DFT results

hybrid DFT (HSE06) predicts that orthorhombic intermetallic SrIrIn2Ga2 (Pmma, #51) has a DOS within ~0.4 eV of E_F of 0.236 states/eV per atom. DFT (PBEsol) gives orthorhombic cesium uranium hafnium telluride CsUHfTe5 (Pmma, #51) an E_f of -0.78 eV/atom. r2SCAN+rVV10 gives P-site Si in monoclinic cesium sodium copper phosphide CsNaCuP (P21/m, #11) (1 in 8) a ΔE_sub of 2.21 eV. DFT (PBEsol) gives Ir substituting for Ta in M-YTaO4 (C2/c) (1 in 4) a total spin moment m_s of the cell of 2 μ_B and a largest local spin magnetic moment μ_spin of 0.848 μ_B. hybrid DFT (HSE06) predicts that ZrTe (P-6m2) has a calculated E_gap of 0.00 eV. PET-OMat-S (machine-learned potential) predicts that IrCo8Ni3 (P3m1) has an elastic constant C44 of 80.42 GPa and a Poisson's ratio (Hill) of 0.255. SG4 gives orthorhombic intermetallic Ti3MoGa2(100) (Cmmm, #65) (4.3 Å film) (remark: doubtful: it includes the strain energy of another functional's geometry) a surface formation energy of 2.20 J/m^2. HISS predicts that a (11-20)-oriented slab of intermetallic CaPtAl2 (about 9 Å thick (on the ordered crystal's own axes), with Ga for the outermost Al) has a calculated E_gap of 0.00 eV. hybrid DFT (HSE06) gives sanguite (potassium trichlorocuprate(II)) (remark: not the ground state) a largest local spin magnetic moment μ_spin of 0.628 μ_B. SevenNet-0 (machine-learned potential) gives Ba2TiMnSe6 (P-3m1) (remark: not the ground state) a minimum optical phonon frequency ω_min at the Γ point (imaginary modes negative) of 21.14 1/cm. DFT (PBEsol) predicts that monoclinic intermetallic MgSn2 (C2/m, #12) has an E_f of -0.09 eV/atom. vdW-DF-cx predicts that rhombohedral intermetallic Ca2Pt3Zn (R-3m, #166) has a DOS within ~0.4 eV of E_F of 0.354 states/eV per atom. hybrid DFT (HSE06) gives tetragonal zirconium titanium oxide Zr2TiO6(100) (P42/mnm, #136) (7.1 Å film) a surface formation energy of 1.08 J/m^2. r2SCAN+D3(BJ)-ATM+SOC predicts that tetragonal intermetallic La2AgAl7 (P-4m2, #115) has a DOS within ~0.4 eV of E_F of 0.340 states/eV per atom. PET-OMat-S (machine-learned potential) predicts that trigonal InBP2 (P3m1, #156) (remark: without LO-TO splitting) has a highest phonon wavenumber at q = 0 (without LO–TO splitting) of 703 1/cm. DFT (PBEsol) gives Cu2AlInS4 (C2) a median optical excitation energy of 4.926 eV.